crystal, space group, system, functional, remark, result, observed
Zr3WGe3Si5, "P2, #3", [010]–[100] shear strain: +2.25%, DFT-PBE, -, DOS near E_F (about ±0.4 eV) 0.289 states/eV per atom; E(ε) − E(0) 2.465 meV per atom; σ_shear 2.142 GPa, -
Zr4Co7Ge6, "Im-3m, #229", +2.4% isotropic strain within the (111) plane, DFT-r2SCAN, -, DOS near E_F (about ±0.4 eV) 0.501 states/eV per atom, -
CoNi2RhAl4, "Pmmm, #47", -, DFT (LDA), -, DOS near E_F (about ±0.4 eV) 0.494 states/eV per atom, -
HfTa, "I4_1/amd, #141", -, DFT-r2SCAN, -, DOS near E_F (about ±0.4 eV) 1.497 states/eV per atom, -
CdV2Se4, "Fd-3m, #227", -, SCAN, -, DOS near E_F (about ±0.4 eV) 0.698 states/eV per atom; near-E_F spin polarization 97.64 %; largest on-site spin moment 2.023 μB, -
Ta3SbS10, "P4mm, #99", -, DFT-PBE, -, DOS near E_F (about ±0.4 eV) 0.291 states/eV per atom, -
Fe3O4, "F-43m, #216", -, DFT-PBE, -, DOS near E_F (about ±0.4 eV) 0.629 states/eV per atom; near-E_F spin polarization -50.84 %; largest on-site spin moment 3.417 μB, "Fe3O4 (Fd-3m): ordered moment 3.7 μB (powder, for Fe, 298 K, B (octahedral) site, room temperature uncertain)"
Hf5TiN6, "P4/mmm, #123", -1% strain applied along the [100] axis, AM05, -, "DOS near E_F (about ±0.4 eV) 0.324 states/eV per atom; E(ε) − E(0) 1.259 meV per atom; uniaxial stress (+ tensile, − compressive) -3.891 GPa", -
TiVO4, "I4_1md, #109", -, DFT-PBEsol, -, DOS near E_F (about ±0.4 eV) 0.338 states/eV per atom; near-E_F spin polarization 79.39 %; largest on-site spin moment 0.943 μB, -
MnFeNi6, "Cmmm, #65", -, r²SCAN+rVV10, -, DOS near E_F (about ±0.4 eV) 0.491 states/eV per atom; near-E_F spin polarization -37.73 %; largest on-site spin moment 3.497 μB, -
Ti4Ni7Ge6, Im-3m, -, DFT-PBE, doubtful, DOS near E_F (about ±0.4 eV) 0.858 states/eV per atom; near-E_F spin polarization -2.38 %, -
BaCo2SbAsO8, "R3, #146", keeping the BaCo2AsPO8 lattice, revPBE, -, DOS near E_F (about ±0.4 eV) 0.332 states/eV per atom; near-E_F spin polarization -96.04 %; largest on-site spin moment 2.568 μB, -